First-principles data

Calculations on ScSiGeNbO8 (I-4m2) with r²SCAN yield a directionally averaged hole effective mass (harmonic mean) of 3.114 m_0. With PBE+D3(BJ), we obtain for ordered In0.75Ga0.25Se (P3m1) (under biaxial strain of +2% in the (0001) plane, other dimensions fixed) a mean nearest-neighbour distance of 2.637 angstrom, a shortest center-to-vertex distance in the In coordination polyhedron of 2.638 angstrom and a longest center-to-vertex distance in the In coordination polyhedron of 2.802 angstrom. Calculations on MnCo3 (Pm-3m) with GGA-PBEsol (remark: doubtful) yield a N(E) within ~0.2 eV of E_F of 1.403 states/eV per atom and a degree of spin polarisation around E_F of 33.28 %. With vdW-DF-C09, we obtain for Au3Cd (Pm-3m) (at a pressure of 6 GPa) (remark: doubtful) a mean magnitude of the group velocity on the Fermi surface of 11.58 10⁵ m/s.